DFT results

Q: What does PBEsol give for SrNiMn2 in R3m (remark: not the ground state)?
A: The density of states within about 0.2 eV of the Fermi energy is 1.245 states/eV per atom, the avg. Fermi velocity v_F is 1.515 10⁵ m/s, the spin polarisation near the Fermi level is -44.35 %, the G_VRH is 27.02 GPa, the Young's modulus (Voigt–Reuss–Hill average) is 69.66 GPa and the second-order elastic constant C11 is 116.0 GPa.

Q: What does HSE06 give for YTiInGa intermetallic in F-43m (at the lattice parameters of YScInGa)?
A: The density of states within about 0.2 eV of the Fermi energy is 0.394 states/eV per atom, the spin polarisation near the Fermi level is 13.05 % and the maximum site-projected spin moment is 1.656 μ_B.

Q: What does r2SCAN+SOC give for BaNiPF in P4/nmm (+1.6% biaxial strain in the (001) plane, other dimensions held)?
A: The density of states within about 0.2 eV of the Fermi energy is 0.374 states/eV per atom, the strain energy is 4.327 meV per atom and the half-trace of the in-plane stress tensor (compression negative) is 2.355 GPa.

Task: estimate the r2SCAN result for RuTiAl intermetallic in I4mm.
Answer: density of states within about 0.2 eV of the Fermi energy 0.359 states/eV per atom, avg. Fermi velocity v_F 2.797 10⁵ m/s, spin polarisation near the Fermi level 36.05 % and maximum site-projected spin moment 0.633 μ_B